Crystal  Space group  System  Method  Result
eta2-AlCu  -  tin replacing aluminum (SnAl) (next to 6 Al and 6 Cu), 1-in-15 replacement  DFT (r2SCAN)  electronic density of states near the Fermi level (within about 0.4 eV) 0.197 states/eV per atom
titanium tantalum niobium carbide (TiTaNb₂C₄)  P4mm, No. 99  neutral missing carbon atom (VC) (next to 5 Nb and 1 Ti), 32-site supercell  DFT-PBEsol  electronic density of states near the Fermi level (within about 0.4 eV) 0.337 states/eV per atom
Co-Fe compound Co₃Fe  Pm-3m, No. 221  -  DFT-PBEsol  electronic density of states near the Fermi level (within about 0.4 eV) 1.188 states/eV per atom; spin polarisation near the Fermi level -38.70 %; largest local spin magnetic moment μ_spin 2.512 Bohr magnetons
Si₄Ge₃C  P-43m, No. 215  -  DFT-PBE  electronic density of states near the Fermi level (within about 0.4 eV) 0.100 states/eV per atom; Voigt–Reuss–Hill shear modulus 63.52 GPa; Young's modulus E in the Hill approximation 154.9 GPa; excess enthalpy over a mechanical mixture of F-43m SiGe and F-43m SiC 268.6 meV atom⁻¹; ν_VRH 0.220; empirical Vickers hardness estimate 9.591 GPa
NaSbO3  Pm-3m  -  DFT (LDA)  electronic density of states near the Fermi level (within about 0.4 eV) 0.040 states/eV per atom
FeCo2Ni  P4/mmm  -  PW91  electronic density of states near the Fermi level (within about 0.4 eV) 0.964 states/eV per atom; spin polarisation near the Fermi level -51.25 %; largest local spin magnetic moment μ_spin 2.691 Bohr magnetons
ordered Sn₀.₂₅Ge₀.₇₅  Cc, No. 9  -  DFT (r2SCAN)  electronic density of states near the Fermi level (within about 0.4 eV) 0.178 states/eV per atom; ΔH_mix from the Ia-3 end members Sn and Ge 17.32 meV atom⁻¹
tantalum tungsten molybdenum selenide (TaWMo₂Se₈)  Pmm2, No. 25  iodine replacing selenium (ISe) (next to 1 Mo and 2 W), 1-in-16 replacement  GFN1-xTB (tight binding)  electronic density of states near the Fermi level (within about 0.4 eV) 0.182 states/eV per atom
ordered MgAl₀.₅In₀.₅  P2/m, No. 10  -  DFT (r2SCAN)  electronic density of states near the Fermi level (within about 0.4 eV) 0.365 states/eV per atom
Au-Cu-Sn-Bi compound AuCuSnBi  P3m1, No. 156  neutral tin-on-copper antisite (SnCu), 36-site supercell  DFT-PBE  electronic density of states near the Fermi level (within about 0.4 eV) 0.392 states/eV per atom
TaNbC2  P-6m2  W substituting for Ta, 1 in 8  PW91  electronic density of states near the Fermi level (within about 0.4 eV) 0.398 states/eV per atom
Cu2NF  P-4m2  -  DFT-PBEsol  electronic density of states near the Fermi level (within about 0.4 eV) 0.354 states/eV per atom
lithium carbide (LiC₆)  Cmmm, No. 65  -  GFN1-xTB (tight binding)  electronic density of states near the Fermi level (within about 0.4 eV) 0.181 states/eV per atom
Nb4CN3  Cmmm  -  DFT (r2SCAN)  electronic density of states near the Fermi level (within about 0.4 eV) 0.390 states/eV per atom
GaBSb₂  R3m, No. 160  tin replacing antimony (SnSb) (next to 3 B and 1 Ga), 1-in-14 replacement  DFT-PBEsol  electronic density of states near the Fermi level (within about 0.4 eV) 0.107 states/eV per atom
Ti2Fe4SnC  P4/mmm  -  RPBE  electronic density of states near the Fermi level (within about 0.4 eV) 0.518 states/eV per atom
ordered Zr₀.₅Ti₀.₅SSe  P-3m1, No. 164  phosphorus replacing selenium (PSe), dopant: P, 25%  DFT (LDA)  electronic density of states near the Fermi level (within about 0.4 eV) 0.320 states/eV per atom
Au-Tl compound AuTl₂  I4/mcm, No. 140  -  DFT-PBEsol  electronic density of states near the Fermi level (within about 0.4 eV) 0.435 states/eV per atom
niobium vanadium nitride (NbVN₂)  P-6, No. 174  neutral missing vanadium atom (Va_V) (site 3 of 3), 36-site supercell  r2SCAN+D3(BJ)-ATM  electronic density of states near the Fermi level (within about 0.4 eV) 0.267 states/eV per atom
RuO2  P42/mnm  Sn substituting for Ru, 1 in 8  DFT-PBEsol  electronic density of states near the Fermi level (within about 0.4 eV) 0.630 states/eV per atom
TiMo3C4  P-6m2  -  DFT-PBEsol  electronic density of states near the Fermi level (within about 0.4 eV) 0.601 states/eV per atom; spin polarisation near the Fermi level 7.74 %; largest local spin magnetic moment μ_spin 0.311 Bohr magnetons
platinum nickel silicide (PtNiSi₂)  Pmn2₁, No. 31  palladium replacing nickel (PdNi), doped with 25% palladium, biaxially strained by -3.6% in the ordered crystal's own (010) plane  AM05  electronic density of states near the Fermi level (within about 0.4 eV) 0.276 states/eV per atom
Ti2MoWS8  Pm  -  optB88-vdW  electronic density of states near the Fermi level (within about 0.4 eV) 0.303 states/eV per atom
ordered Sn₀.₂₅Si₀.₇₅  P1, No. 1  boron replacing silicon (BSi) (site 9 of 9), 1-in-18 replacement  DFT (r2SCAN)  electronic density of states near the Fermi level (within about 0.4 eV) 0.083 states/eV per atom